Simulation summary

| Crystal | Symmetry | Method | Result |
|---|---|---|---|
| CuIn3As2Te2 | P-4m2 | r2SCAN+rVV10 | nearest neighbours (Cu–Te) 2.56 Å; nearest neighbours (In–As) 2.64 Å |
| CdIn4As4S | R3m | r2SCAN+rVV10 | nearest neighbours (In–S) 2.51 Å; nearest neighbours (Cd–As) 2.59 Å; nearest neighbours (In–As) 2.61 Å |